Compound; System; Theory; Remark; Bader charge on Hf in the ground state [e]; Bader atomic charge q(Hf) in the core-hole final state, hole charge counted [e]; Ground-state μ_spin(Hf) [μB]; Local spin moment of Hf in the presence of the core hole [μB]; Core-hole-induced increase in the adsorbate's Bader electron count (overestimates CT)
hydroxylated monoclinic HfO2(-111), with 2.3 terminal OH and 2.3 bridging OH per nm²; "Hf atom (in C9H16HfN2; bonded to 2 N and 6 C, and to 2 O of the surface) of the adsorbed product of the step O-Hf(C5H5)(NMe2)2* + O → O-Hf(C5H5)(NMe2)(NMeCH2)* + OH (earlier: HfCp(NMe2)3 binds at O-H and loses NMe2 as HNMe2), coverage 0.76 per nm²"; r2SCAN on r2SCAN+rVV10 geometries; the product may have lower forms; 2.33; 2.28; 0.10; 0.25; 0.35